The (010) surface of WMoIrAg in Pmm2 (15.7 Å film) was studied in DFT-r2SCAN, where its workfunction equals 4.93 eV. monoclinic Pd<sub>8</sub>Si<sub>2</sub>P in C2/m, no. 12 was studied in BLYP, where its N(E) within ~0.4 eV of E<sub>F</sub> equals 0.331 states/eV per atom. Within TM, Sn substituting for Al in trigonal YPt<sub>2</sub>Al<sub>3</sub> in P-3m1, no. 164 (substitution level 1/27) (remark: doubtful: it includes the strain energy of another functional's geometry) is found to have an energy of substitution of 0.70 eV. monoclinic PbCdSn<sub>2</sub>S<sub>4</sub> in C2/m, no. 12 was studied in DFT-PBEsol, where its formation enthalpy equals -0.49 eV atom⁻¹. Within r2SCAN+SOC, a neutral B interstitial in hexagonal CaPtGa in P-6m2, no. 187 (relative to the pure elements, supercell of 36 atoms) (remark: doubtful: it includes the strain energy of another functional's geometry) is found to have an E<sub>form</sub> of 0.65 eV. A neutral vacancy on the Sn sublattice in monoclinic Tl<sub>2</sub>Sn<sub>2</sub>S<sub>3</sub> in C2/c, no. 15 (relative to the pure elements, supercell of 28 atoms) was studied in OFR2 (remark: doubtful: it includes the strain energy of another functional's geometry), where its E<sub>form</sub> equals 1.43 eV. Within TASK, a neutral vacancy on the Ga sublattice (site 1 of 6) in monoclinic ordered GaAs<sub>0.25</sub>Sb<sub>0.75</sub> in Cm, no. 8 (32-atom host supercell) is found to have a calculated largest eigenvalue gap in the neighborhood of the Fermi level of 0.548 eV and a calculated energy gap between occupied and unoccupied states of 0.000 eV. In the lab, undoped GaAs0.25Sb0.75 (alloy, F-43m) shows a band gap of 0.68 eV (polycrystal, 300 K, optical). Within rVV10, rhombohedral HfSeH<sub>2</sub> in R-3m, no. 166 is found to have a bulk modulus B<sub>0</sub> of 57 GPa.